First-principles data

According to PBE, antiperovskite La3AlC (under biaxial strain of -3% in the (001) plane) has an E(ε) − E(0) of 20.46 meV per atom and an average in-plane normal stress (+ tensile, − compressive) of -4.092 GPa.
According to PBE, Pt10AuAlP2 (Pmmm, No. 47) (biaxially strained by +2.25% in the (001) plane, cell otherwise fixed) has an E(ε) − E(0) of 20.24 meV per atom and an average in-plane normal stress (+ tensile, − compressive) of 8.589 GPa.
According to SevenNet-0+D3(BJ) (machine-learned potential), Sn2S3Se (P3m1, No. 156) (under biaxial strain of +2% in the (0001) plane) has an E(ε) − E(0) of 6.382 meV per atom and an average in-plane normal stress (+ tensile, − compressive) of 2.199 GPa.
According to LDA, Pd2Cu3 (P4/mmm, No. 123) (+1.12% [110]/[001] shear strain) has an E(ε) − E(0) of 0.567 meV per atom and a τ_shear of 1.293 GPa.
According to PET-MAD-S 1.6 (machine-learned potential), MgZn2Te3 (P-4m2) (+2.25% shear strain between [100] and [001]) has an E(ε) − E(0) of 1.254 meV per atom and a τ_shear of 0.580 GPa.
According to SevenNet-l3i5 (machine-learned potential), LiBiO3 (R-3c, No. 167) (under biaxial strain of -2% in the (0001) plane) has an E(ε) − E(0) of 5.777 meV per atom and an average in-plane normal stress (+ tensile, − compressive) of -3.736 GPa.
According to rev-vdW-DF2, WMoSe2Te2 (P3m1, No. 156) (under biaxial strain of -1.5% in the (0001) plane) has an E(ε) − E(0) of 6.360 meV per atom and an average in-plane normal stress (+ tensile, − compressive) of -2.926 GPa.
According to EAM (force field), ZrCo2 (Fd-3m) (+1.5% biaxial strain in the (001) plane) has an E(ε) − E(0) of 3.909 meV per atom and an average in-plane normal stress (+ tensile, − compressive) of 2.945 GPa.
According to MACE-MPA-0 (machine-learned potential), SnSiO4 (C2/m, No. 12) (under biaxial strain of +1% in the (100) plane) has an E(ε) − E(0) of 0.729 meV per atom and an average in-plane normal stress (+ tensile, − compressive) of 0.559 GPa.
According to GFN1-xTB (tight binding), Al4PAs3 (R3m) (-3% biaxial strain in the (0001) plane) has an E(ε) − E(0) of 17.89 meV per atom and an average in-plane normal stress (+ tensile, − compressive) of -4.649 GPa.
At the PET-OMat-S (machine-learned potential) level, Pt5Se4 (P21/c) (-4.5% biaxial strain in the (001) plane, other dimensions held) shows an E(ε) − E(0) of 83.51 meV per atom and an average in-plane normal stress (+ tensile, − compressive) of -17.37 GPa.
According to PET-OMAD-S+D3(BJ) (machine-learned potential), Sc3InN4 (C2/m, No. 12) (under biaxial strain of -0.5% in the (001) plane) has an E(ε) − E(0) of 0.771 meV per atom and an average in-plane normal stress (+ tensile, − compressive) of -2.208 GPa.
According to SevenNet-0 (machine-learned potential), a sheet of Cr3Se4 (+2% uniaxial strain along a shortest lattice vector) has an E(ε) − E(0) of 1.677 meV per atom and a uniaxial stress as force per unit width (positive for tension) of 1.620 N/m.
At the SCAN level, CuPt-ordered GaAlAs2 (R3m) (+1.2% biaxial strain in the (0001) plane) shows an E(ε) − E(0) of 3.337 meV per atom and an average in-plane normal stress (+ tensile, − compressive) of 1.997 GPa.
At the SevenNet-0+D3(BJ) (machine-learned potential) level, stannite Cu2HgGeS4 (under biaxial strain of +1.5% in the (001) plane) shows an E(ε) − E(0) of 1.719 meV per atom and an average in-plane normal stress (+ tensile, − compressive) of 0.934 GPa.
According to optB88-vdW, InGa3SeS3 (P3m1, No. 156) (biaxially strained by +1.6% in the (0001) plane, cell otherwise fixed) has an E(ε) − E(0) of 4.203 meV per atom and an average in-plane normal stress (+ tensile, − compressive) of 1.648 GPa.
According to Stillinger-Weber (force field), HgS (P63mc, No. 186) (under biaxial strain of -0.5% in the (10-10) plane) has an E(ε) − E(0) of 0.408 meV per atom and an average in-plane normal stress (+ tensile, − compressive) of -0.509 GPa.
At the MACE-MPA-0+D3(BJ) (machine-learned potential) level, La4Y2O9 (C2/m, No. 12) (under biaxial strain of -0.75% in the (100) plane) shows an E(ε) − E(0) of 0.814 meV per atom and an average in-plane normal stress (+ tensile, − compressive) of -1.148 GPa.
At the PBEsol level, a two-dimensional structure of SnPtSe4 (biaxially strained in plane by +1%) shows an E(ε) − E(0) of 2.104 meV per atom and a mean in-plane 2D stress (positive = tensile) of 0.842 N/m.
At the PET-MAD-S 1.6 (machine-learned potential) level, layered perovskite Sr2MoO4 (+2.4% uniaxial strain parallel to [110]) shows an E(ε) − E(0) of 3.378 meV per atom and a stress along the uniaxial loading direction (positive for tension) of 3.104 GPa.
According to LDA, Ge2BiSbTe5 (R3m, No. 160) (under biaxial strain of -0.5% in the (0001) plane) has an E(ε) − E(0) of 0.396 meV per atom and an average in-plane normal stress (+ tensile, − compressive) of -0.434 GPa.
At the PBE level, BaScInSi2 (Cmmm, No. 65) (biaxially strained by +2.4% in the (001) plane, cell otherwise fixed) (remark: doubtful) shows an E(ε) − E(0) of 8.912 meV per atom.
At the MACE-MPA-0 (machine-learned potential) level, Sc2Ge2O7 (Fd-3m, No. 227) (biaxially strained by +1.6% in the (111) plane, cell otherwise fixed) shows an E(ε) − E(0) of 7.370 meV per atom and an average in-plane normal stress (+ tensile, − compressive) of 6.816 GPa.
At the MEAM (force field) level, Fe9Co5Ni2 (P4/mmm) (-2.4% uniaxial strain along [100]) shows an E(ε) − E(0) of 1.389 meV per atom and a stress along the uniaxial loading direction (positive for tension) of -1.656 GPa.
At the CHGNet 0.3.0 (machine-learned potential) level, MgZn3O4 (Amm2, No. 38) (+1.5% uniaxial strain parallel to [001]) shows an E(ε) − E(0) of 0.646 meV per atom and a stress along the uniaxial loading direction (positive for tension) of 1.161 GPa.
At the PBEsol level, Ni2GeSi (Pmn21, No. 31) (under biaxial strain of -1% in the (001) plane) (remark: doubtful) shows an E(ε) − E(0) of 2.107 meV per atom.
At the PET-MAD-S 1.6 (machine-learned potential) level, Pt2Mo-type MoNi2 (under biaxial strain of +2% in the (001) plane) shows an E(ε) − E(0) of 12.39 meV per atom and an average in-plane normal stress (+ tensile, − compressive) of 7.963 GPa.
At the MACE-MPA-0 (machine-learned potential) level, Fe2CoPdNi4 (C2/m, No. 12) (+1.5% uniaxial strain parallel to [010]) shows an E(ε) − E(0) of 1.294 meV per atom and a stress along the uniaxial loading direction (positive for tension) of 2.337 GPa.
At the vdW-DF-C09 level, CuAu-type InGaAs2 (biaxially strained by +1.5% in the (001) plane, cell otherwise fixed) shows an E(ε) − E(0) of 4.798 meV per atom and an average in-plane normal stress (+ tensile, − compressive) of 1.868 GPa.
According to PET-OMat-S (machine-learned potential), half-Heusler TiCoSb (F-43m, No. 216) (biaxially strained by +2.4% in the (111) plane, cell otherwise fixed) has an E(ε) − E(0) of 17.60 meV per atom and an average in-plane normal stress (+ tensile, − compressive) of 6.488 GPa.
According to MACE-MPA-0 (machine-learned potential), ScInN2 (Pmm2) (+0.75% biaxial strain in the (001) plane) has an E(ε) − E(0) of 1.623 meV per atom and an average in-plane normal stress (+ tensile, − compressive) of 2.801 GPa.
According to PET-OMAD-S (machine-learned potential), In2PAs (P-4m2, No. 115) (under biaxial strain of -1% in the (001) plane) has an E(ε) − E(0) of 1.300 meV per atom and an average in-plane normal stress (+ tensile, − compressive) of -0.786 GPa.